Calculated properties

crystal & space group & theory & remark & E$_{form}$ [eV atom⁻¹] \\
\hline
Ti$_{2}$Sn$_{2}$S$_{5}$Se$_{3}$ & Pm & DFT-LDA & - & -0.95 \\
InBNAs & P3m1 & PET-OMat-S (machine-learned potential) & doubtful: it includes the strain energy of another functional's geometry & 0.41 \\
Cr$_{2}$NiP & I$\bar{4}$ & DFT (PBE) & - & -0.38 \\
Pb$_{2}$HfTiO$_{6}$ & Amm2 & SevenNet-0 (machine-learned potential) & - & -2.47 \\
Co$_{6}$GeSi$_{5}$ & Pmm2 & AM05 & doubtful: it includes the strain energy of another functional's geometry & -0.49 \\
Fe$_{5}$Ni & C2/m & DFT (PBE) & doubtful: it includes the strain energy of another functional's geometry & 0.01 \\
BeCoCrO$_{4}$ & Pnma & PBE+U & - & -2.23 \\
SrHF & F$\bar{4}$3m & PET-MAD-S 1.6 (machine-learned potential) & - & -2.46 \\
GeP$_{2}$Te$_{4}$ & I$\bar{4}$m2 & DFT (PBEsol) & - & 0.16 \\
VSnTe$_{4}$ & P$\bar{3}$m1 & DFT-LDA & doubtful: it includes the strain energy of another functional's geometry & -0.12 \\
ZrW2TaSi8 & C222 & r²SCAN+rVV10 & doubtful: it includes the strain energy of another functional's geometry & -0.32 \\
HfPtSSe$_{3}$ & P3m1 & r²SCAN+rVV10 & doubtful: it includes the strain energy of another functional's geometry & -1.08 \\